Computed values

crystal; space group; system; method; calculated Eg [eV]
LiHfAs2; R-3m; without spin polarization; r2SCAN; 0.00
NaAuSe; Cmcm; -; HSE06; 2.45